Calculated properties

Formula; Space group; Case; Theory; Remark; Result
BaMnSbF; No. 129; (101) slab, outermost layer Sb, subsurface MnF; r2SCAN+rVV10; -; displacement of surface antimony atoms away from the middle of the slab 0.03 Å
Ba3Al2N4; No. 52; neutral vacant barium site, site 8e at 0.12 0.16 0.41, Ba-rich; r2SCAN meta-GGA; -; "unrelaxed defect formation energy 5.28 eV; change in total magnetic moment 0.0 μB"
Bi3ScO6; No. 148; fluorine atom occupying an oxygen lattice site, site 18f at 0.02 0.17 0.88; HSE06 hybrid DFT; -; "(+/−) CTL above the VBM 2.78 eV; (+/−) CTL below the CBM 0.68 eV"
Pr5Si2O8(SeO3)3F; No. 2; nitrogen atom occupying an oxygen lattice site, site 2i at 0.36 0.67 0.09; HSE06 hybrid DFT; "further charges may be stable; 4f levels left out"; "(+/−) CTL above the VBM 1.99 eV; (+/−) CTL below the CBM 3.59 eV"